Computed values

Formula; System; Theory; Remark; Decadic logarithm of the forward rate coefficient in s⁻¹ at 200 °C; Decadic logarithm of the forward rate coefficient in s⁻¹ at 300 °C; Decadic logarithm of the forward rate coefficient in s⁻¹ at 400 °C
reaction Ir(cod)(Cp)* → Ir(cyclo[CCHCHCHCH])(cod)* + H* on Ir(211) precovered with 7.7 O per nm²; 1.82 nm² cell, cod: 1,5-cyclooctadiene; harmonic transition-state theory on optB88-vdW//rev-vdW-DF2; "the same calculation in rev-vdW-DF2 missed its lab check on clean surfaces' barriers; the barrier may be too low, as DFT didn't follow the whole path; may be too fast, as any rise to the separated fragments isn't counted"; 6.5; 7.6; 8.3